Computed values

According to ωB97M-V/SMD//B3LYP-D4, W-O bond breaking by HF(aq) in WO3 modeled as a WO2(OH)-OWO2OH cluster (1 M etchant, 6 extra explicit solvent waters, competing path to the lowest found, bond from metal to incoming group forms first) (remark: this method missed its lab check; the vibrations don't confirm a saddle; the metal has fewer neighbors than in many solids, so may react far more easily than its film; the metal may hold too few waters; ωB97M-V's barriers on metals are below measured ones; forms with a further bridge, which can be much lower, were left out) has a ΔG‡ at 25 °C (maximum rise in G from the reactants or any prior minimum) of 70.0 kJ/mol.
According to RPBE//r2SCAN+rVV10, the reaction O(surface) + 2 HF(g) → 2 F(surface) + H2O(g) on restructured fluorinated β-phase Ga2O3(010) slab with bridging and terminal F, 0.7 O per square nanometre each swapped for 2 F (1.37 nm² slab cell) (remark: not checked against measurements; a rebuilt layer, which a real surface needn't reach) has an average reaction energy from zero to this coverage of -1.02 eV.
At the binary-encounter-Bethe (BEB) theory on G0W0 levels//ωB97X-D3(BJ) level, gaseous Si(vinyl)Cl3 (name: trichloro(vinyl)silane) (remark: not checked against measurements) shows an electron energy at the peak of the ionisation cross section of 70 eV.
At the HSE06 on r2SCAN+rVV10 geometries level, polar orthorhombic (Pca21) Hf0.5Zr0.5O2 with La on 6.25% of the cation sites and Ta on 6.25% of the cation sites (clamped to the polar phase's (001) plane at -2% biaxial strain, in its own lowest orientation, one quasi-random Hf14Zr14La2Ta2O64 cell) (remark: not checked against measurements) shows a calculated band gap Eg (counting any defect levels) of 5.25 eV.
At the HSE06-D3(BJ)//r2SCAN+rVV10 with a ωB97M-V cluster correction level, the reaction Ga-O-H* + Ti(OMe)4 → Ga-O-Ti(OMe)3* + MeOH (next cycle's ligand exchange; following O-H* + GaMe3 → O-GaMe2* + CH4 and then O-GaMe2* + H2O → O-GaMe(OH)* + CH4 and then O-GaMe(OH)* + H2O → O-Ga(OH)2* + CH4; the grafted Ga is bonded to one O and one OH of the surface) on α-cristobalite SiO2(101) with 4.9 single silanols per nm² (1.63 nm² cell) (remark: not checked against measurements; the reference surface relaxed to a lower form; the starting fragment isn't quite the equation's) shows an overall reaction energy ΔE (isolated reactants → isolated products) of -0.21 eV, a reaction energy from isolated reactants to adsorbed products (before desorption) of -1.36 eV and an energy cost of releasing the product molecule from the surface into the gas phase of 1.14 eV.
According to DFT-r2SCAN, O_i near the m-HfO2(001)/a-SiO2 interface (on the amorphous SiO2 side of interface 2 at 5.2 Å, 1 O + 2 Si neighbours in the +1 state and 2 Si in the -2 state) (remark: one site in one model; shallow levels aren't counted; the defect moves or rebonds away from this site) has a most stable charge state for EF at the valence band maximum of monoclinic HfO2 of 0.00 e and a stable charge state for a Fermi level at the conduction band bottom of monoclinic HfO2 of -2 e.
At the r2SCAN+rVV10 with HSE06 band edges level, a platinum dopant on an aluminum site (PtAl) in cubic In3AlAs4 (space group #215) (atomically ordered alloy) (remark: a lower state may be missing; such peaks were too low in GaN) shows a luminescence band maximum for radiative capture of an electron by the defect with charge +1 of 0.53 eV.
At the DFT-r2SCAN level, a Zn atom (bonded to 4 O; 4.00 Å from the defect) at interstitial H (charge +1; as a hydroxyl; nearest metals Zn at 2.5 Å, In at 2.7 Å, Zn at 2.7 Å, In at 2.8 Å and Ga at 3.1 Å) in amorphous oxide with a metal composition of In:Ga:Zn = 2:3:1 (remark: such values missed their lab check; a learned potential made the glass; includes a lasting rearrangement of the glass) shows a QCC C_Q for Zn-67 of 20.6 MHz and a η (EFG) of 0.22.